Crystal  System  Functional  Remark  Result
bare Ir(111)  Cl atom (in Cl3MoO; bonded to Mo, and to Ir of the surface; Cl-Mo 2.51 Å, Cl-surface Ir 2.40 Å) of reacted MoOCl4 (split into Cl3MoO (on Ir) and Cl (on Ir)), coverage 0.98 per nm²  r2SCAN ΔSCF on r2SCAN+rVV10 geometries  its lab check passed, but had no case like this; other products may be lower  EB(Cl 2p3/2) (EF = 0, calibrated to one experimental line) 198.18 eV
Ru(0001) slab with an ordered (2×2) overlayer of O adatoms in threefold hcp positions (¼ monolayer)  Cl atom (bonded to 3 Ru of the surface) of reacted HCl (split into Cl (on Ru) and H (on Ru)), coverage 0.99 × 10¹⁴ cm⁻²  r2SCAN ΔSCF on r2SCAN+rVV10 geometries  other products may be lower  EB(Cl 2p3/2) (EF = 0, calibrated to one experimental line) 198.50 eV
amorphous Al2O3 with a surface fluorine density of 7.2 nm⁻²  Cl atom (bonded to Ta, and to Al of the surface; Cl-Ta 2.72 Å, Cl-surface Al 2.31 Å) of intact adsorbed TaCl5, coverage 0.90 × 10¹⁴ cm⁻²  r2SCAN ΔSCF on r2SCAN+rVV10 geometries  its lab check passed, but had no case like this; one small patch, and a learned potential made the glass; the surface is metastable, as it has a lower form; a bond of the surface opens  binding energy Eb of the chlorine 2p3/2 level with respect to the vacuum level of the surface without adsorbates (calibrated to one measured line) 205.34 eV
bare W(110)  Cl atom (in ClSi; bonded to Si) of reacted SiCl4 (split into ClSi (on W) and 3 × Cl (on W)), coverage 0.88 per nm²  PBEsol ΔSCF on r2SCAN+rVV10 geometries  its lab check passed, but had no case like this; other products may be lower  EB(Cl 2p3/2) (EF = 0, calibrated to one experimental line) 199.16 eV
a-InGaZnO4 (6.9 OH/nm²)  Cl atom (bonded to Ti; accepting an H bond from O; one of 3 alike) of intact adsorbed TiCl4, coverage 0.86 × 10¹⁴ cm⁻²  r2SCAN ΔSCF on r2SCAN+rVV10 geometries  its lab check passed, but had no case like this; one small patch, and a learned potential made the glass; the surface is metastable, as it has a lower form; a bond of the surface opens  binding energy Eb of the chlorine 2p3/2 level with respect to the vacuum level of the surface without adsorbates (calibrated to one measured line) 203.50 eV
clean anatase TiO2(101) surface  Cl atom (bonded to 2 Ti of the surface) of the adsorbed product of the step MoO2Cl* → MoO2* + Cl* (earlier: MoO2Cl2 dissociates at its bond to Cl), coverage 0.86 × 10¹⁴ cm⁻²  r2SCAN ΔSCF on r2SCAN+rVV10 geometries  its lab check passed, but had no case like this; the product may have lower forms  binding energy Eb of the chlorine 2p3/2 level with respect to the vacuum level of the surface without adsorbates (calibrated to one measured line) 203.91 eV
bare Cu(111)  Cl atom (bonded to 3 Cu of the surface) of the adsorbed product of the step SiH2Cl2 → SiH2Cl* + Cl*, coverage 1.14 per nm²  RPBE ΔSCF on r2SCAN+rVV10 geometries  its lab check passed, but had no case like this; the product may have lower forms  EB(Cl 2p3/2) (EF = 0, calibrated to one experimental line) 198.40 eV
a-HfO2 (6.7 OH/nm²)  Cl atom (in ClF, which has no bond to the surface; bonded to F) of reacted ClF3 (split into ClF (with no bond to the surface) and 2 × F (on Hf)), coverage 0.84 × 10¹⁴ cm⁻²  HSE06 ΔSCF on r2SCAN+rVV10 geometries  its lab check passed, but had no case like this; one small patch, and a learned potential made the glass; other products may be lower; less sure, as electrons probably drifted into a level that the hole pulls down  binding energy Eb of the chlorine 2p3/2 level with respect to the vacuum level of the surface without adsorbates (calibrated to one measured line) 205.57 eV
bare Co(0001)  Cl atom (bonded to 3 Co of the surface) of reacted AlMe2Cl (split into CH3Al (on Co), CH3 (on Co) and Cl (on Co)), coverage 1.19 per nm²  RPBE ΔSCF on r2SCAN+rVV10 geometries  its lab check passed, but had no case like this; other products may be lower  EB(Cl 2p3/2) (EF = 0, calibrated to one experimental line) 198.74 eV
(110) surface of molybdenum with a 2×1 superstructure of oxygen in threefold hollows at half-monolayer coverage  Cl atom (in Cl4Ta; bonded to Ta; one of 2 alike) of reacted TaCl5 (split into Cl4Ta (on Mo and O) and Cl (on Mo)), coverage 0.89 × 10¹⁴ cm⁻²  RPBE ΔSCF on r2SCAN+rVV10 geometries  its lab check passed, but had no case like this; other products may be lower  EB(Cl 2p3/2) (EF = 0, calibrated to one experimental line) 198.48 eV
bare Si(100) slab with p(2×2) dimer buckling  Cl atom (in AlCl2; bonded to Al; one of 2 alike) of reacted AlMeCl2 (split into AlCl2 (on Si) and CH3 (on Si)), coverage 0.85 × 10¹⁴ cm⁻²  HSE06 ΔSCF on r2SCAN+rVV10 geometries  its lab check passed, but had no case like this; other products may be lower  binding energy Eb of the chlorine 2p3/2 level with respect to the vacuum level of the surface without adsorbates (calibrated to one measured line) 204.56 eV
α-cristobalite SiO2(101) with 4.9 single silanols per nm²  Cl atom (in Cl3HMoS; bonded to Mo; one of 3 alike) of the adsorbed product of the step O-MoCl4* + H2S → O-MoCl3(SH)* + HCl (earlier: MoCl5 binds at O-H and loses Cl as HCl), coverage 0.61 per nm²  r2SCAN ΔSCF on r2SCAN+rVV10 geometries  its lab check passed, but had no case like this; the product may have lower forms  binding energy Eb of the chlorine 2p3/2 level with respect to the vacuum level of the surface without adsorbates (calibrated to one measured line) 204.86 eV